Simulation summary

crystal & space group & case & theory & remark & surface energy per unit area [J/m2] \\
\hline
Ti6Ga2O & Fm-3m & (111) surface, 13.9 Å film & MACE-MPA-0 (machine-learned potential) & - & 2.05 \\
BaCuSn & P4/nmm & (100) surface, 9.4 Å film & PET-OMAD-S (machine-learned potential) & - & 0.57 \\
(001) Pt$_{2}$GaSi surface & P2$_{1}$/m & 18.7 Å thick film & HSE06 & doubtful: it includes the strain energy of another functional's geometry & 1.41 \\
(110) ScHfAg surface & Pnma & 8.5 Å thick film & r2SCAN+D3(BJ)-ATM & - & 1.81 \\
(010) MgCdTe$_{2}$ surface & Cm & 4.6 Å thick film & HSE06 & - & 0.24 \\
(010) Sr$_{2}$AlGeAs surface & P2$_{1}$/m & 12.8 Å thick film & HISS & doubtful: it includes the strain energy of another functional's geometry & 0.84 \\
(100) Zr$_{2}$AuAg surface & I4/mmm & 6.3 Å thick film & PET-MAD-S 1.6 (machine-learned potential) & - & 1.58 \\
(101) Zr$_{2}$Ge surface & I4/mcm & 10.4 Å thick film & MS-B86bl & doubtful: it includes the strain energy of another functional's geometry & 1.90 \\
(110) Ca$_{5}$Au$_{4}$In surface & P4/mmm & 10.1 Å thick film & r2SCAN & - & 0.66 \\
(101) rutile MoO$_{2}$ surface & P4$_{2}$/mnm & 5.2 Å thick film & r2SCAN & - & 1.22 \\
(001) Ta$_{2}$WMo$_{8}$ surface & C2/m & 13.6 Å thick film & r2SCAN & - & 3.54 \\
Sr2Ag2In & C2/c & (010) surface, 12.2 Å film & PET-MAD-S 1.6 (machine-learned potential) & - & 0.73 \\